DFT results

| Formula | Symmetry | Case | Theory | Result | experiment |
|---|---|---|---|---|---|
| hexagonal TiO2 | P6222 | - | PBEsol | mean electronic dielectric constant ε_∞ 3.663; direction-averaged n(0) 1.914; signed birefringence (n_ε − n_ω) 0.036 | TiO2 (phase not stated): refractive index 2.7; TiO2 (rutile, P42/mnm): electronic permittivity 7 (single crystal, direction not clearly stated), size of the birefringence 0.287 (mean value) |
| Pb4SnTe5 | Immm | neutral Cu interstitial, 30-atom cell | r2SCAN | greatest distance moved by any host atom 0.256 Å | - |